Computed values

We ran HSE on a (010)-oriented Mn$_5$Ba$_6$O$_{16}$ surface [Cmce] (terminated by BaO (out of BaMnO), with MnO, 2 O, BaO, Mn (out of BaMnO) and BaO beneath, from the bulk band edges) and found that its electron affinity is 0.99 eV.

When the (10$\bar{1}$1) facet of strontium zinc niobate (Sr$_3$ZnNb$_2$O$_9$) [P$\bar{3}$m1] (terminated by a half-occupied layer of ZnO$_2$, with SrO beneath, from the bulk band edges) is calculated with HSE, the electron affinity is 2.34 eV.

When a (11$\bar{2}$0)-oriented ordered Cd$_{0.8}$Zn$_{0.2}$S surface [R3m] (Cd$_4$ZnS$_5$-terminated, with Cd$_4$ZnS$_5$ beneath, from the bulk band edges) is calculated with r²SCAN, the electron affinity is 4.52 eV.

Experimentally, BaSe (cubic, Fm-3m) has an electron affinity of 0.95 eV (298 K). When a (110)-oriented rock-salt barium selenide surface [Fm$\bar{3}$m] (terminated by a half-occupied layer of BaSe, with BaSe beneath, from the bulk band edges) is calculated with r2SCAN+rVV10, the electron affinity is 2.33 eV.

We ran r²SCAN on a (001)-oriented In$_3$Ru surface [P4$_2$/mnm] (terminated by a half-occupied layer of In, with In beneath, from the bulk band edges) and found that its electron affinity is 3.67 eV.

When the (101) surface of AgPb4O4Cl [P4/n] (ending in Pb over Pb, from the bulk band edges) is calculated with r2SCAN+rVV10, the electron affinity is 2.50 eV.

We ran r²SCAN on the (11-2) surface of SrHfV2O8 [C2/m] (ending in O over O, from the bulk band edges) and found that its electron affinity is 4.48 eV.

We ran HSE on the (110) surface of MgHgCd2Se4 [I-42m] (ending in MgHgSe2 over Cd2Se2, from the bulk band edges) and found that its electron affinity is 4.72 eV.

We ran HSE on a (10$\bar{1}$0)-oriented Rb$_2$Mo$_3$O$_{12}$Se surface [P6$_3$] (terminated by a half-occupied layer of O, with a half-occupied layer of O and O beneath, from the bulk band edges) and found that its electron affinity is 4.27 eV.

When a (011)-oriented Sb$_2$F$_7$ surface [P2$_1$/m] (terminated by 2 F, with F beneath, from the bulk band edges) is calculated with HSE, the electron affinity is 3.84 eV.

We ran HSE on a (102)-oriented SnSrF$_4$ surface [P4/nmm] (F-terminated, with F and F beneath, from the bulk band edges) and found that its electron affinity is 2.58 eV.

When the (103) surface of Gd2NiO4 [I4/mmm] (ending in half a plane of O over O and Gd, from the bulk band edges) is calculated with HSE, the electron affinity is 2.35 eV.

When the (010) surface of Rb2Li2GeO4 [P-1] (ending in Li over Rb, O and O, from the bulk band edges) is calculated with r²SCAN, the electron affinity is -1.26 eV.

When a (110)-oriented wurtzite-derived zinc silicon nitride surface (ZnN-terminated, with Zn beneath, from the bulk band edges) is calculated with r²SCAN, the electron affinity is 2.90 eV.

When a (100)-oriented half-Heusler NiScSb surface (ScSb-terminated, with Ni beneath, from the bulk band edges) is calculated with r²SCAN, the electron affinity is 3.35 eV.

When the (102) facet of bandylite (CuBO$_4$H$_4$Cl) (terminated by Cl (out of Cu$_2$O$_2$H$_2$Cl$_2$), with H (out of OH), O (out of BO), a half-occupied layer of H, a half-occupied layer of H, O, B (out of BO), O (out of OH), Cu$_2$O$_2$H$_2$Cl (out of Cu$_2$O$_2$H$_2$Cl$_2$) and OH beneath, from the bulk band edges) is calculated with HSE, the electron affinity is 4.72 eV.

We ran r²SCAN on the (210) surface of ZnBe3Te4 [P-43m] (ending in half a plane of Be over Te, from the bulk band edges) and found that its electron affinity is 3.24 eV.

We ran HSE on the (001) surface of IrGa3 [P42/mnm] (ending in half a plane of Ga over IrGa, from the bulk band edges) and found that its electron affinity is 3.77 eV.

When a Bi2AlSe2BrCl4(101) slab [P-1] (terminated by half a layer of Br, with Cl beneath, from the bulk band edges) is calculated with r2SCAN+rVV10, the electron affinity is 5.30 eV.

We ran HSE on the (10-10) surface of Rb2HfF6 [P-3m1] (ending in Rb over F, from the bulk band edges) and found that its electron affinity is -0.53 eV.

We ran HSE on a (001)-oriented Sc$_2$GeO$_5$ surface [C2/c] (terminated by a half-occupied layer of O, with GeO, Sc, a half-occupied layer of O and O beneath, from the bulk band edges) and found that its electron affinity is 2.74 eV.

We ran HSE on the (010) surface of K4MgW3O12 [P-1] (ending in O over K, from the bulk band edges) and found that its electron affinity is 0.56 eV.

We ran HSE on a (11$\bar{1}$)-oriented ZnCu$_2$SiTeS$_3$ surface [Cm] (terminated by a half-occupied layer of Zn, with S beneath, from the bulk band edges) and found that its electron affinity is 3.77 eV.

We ran r²SCAN on a (100)-oriented spurrite Ca$_5$Si$_2$O$_{11}$C surface (terminated by 2 O, with Ca beneath, from the bulk band edges) and found that its electron affinity is 2.09 eV.